DFT results

[r2SCAN] trigonal ScZr₂N₃ (P3̄m1): Zr quadrupolar coupling constant C_Q (absolute value) = 1.78 MHz, highest pure quadrupole resonance frequency of zirconium = 0.535 MHz
[r2SCAN+rVV10] C12H15ClO3S (C2): V/N = 9.6 Å3/atom
[r2SCAN+U+rVV10] Cs2NaCrCl6 (P-3m1): nearest-neighbour bond length d(Cr–Cl) = 2.38 Å, nearest-neighbour bond length d(Na–Cl) = 2.68 Å, nearest-neighbour bond length d(Cs–Cl) = 3.57 Å
[r2SCAN] orthorhombic LaRu (Pnma): n(La 5d) per atom summed over filled states = 2.1, band center ε_5d − E_F of occupied La states = -1.94 eV, n(La 4f) per atom summed over filled states = 0.2, band center ε_4f − E_F of occupied La states = -1.61 eV, n(Ru 4d) per atom summed over filled states = 7.3, band center ε_4d − E_F of occupied Ru states = -2.38 eV
[r2SCAN+rVV10] orthorhombic LuSeBr (Pmmn): hole DOS mass m_dh = 1.6 m₀, effective density of states for holes at room temperature = 4.8e+19 cm^-3, energy offset between the first and second valence bands = 0.11 eV
[r2SCAN+U] monoclinic Cs₂Ni₃F₈ (C2/m): m_h* at 18° from [101̄] = 23 m₀, m_h* at 31° from [101] = 44 m₀
[r2SCAN] monoclinic Gd₂AlGe₆ (C2/m): bulk modulus B_0 = 80 GPa
[r2SCAN] rhombohedral Rh₄Zn₃Ge (R3̄m): EFG tensor eigenvalue V_zz for Ge = -2.44 ×10²¹ V/m², EFG asymmetry parameter η at the Ge site = 0.00, Ge quadrupolar coupling constant C_Q (absolute value) = 11.5 MHz, highest pure quadrupole resonance frequency of germanium = 1.92 MHz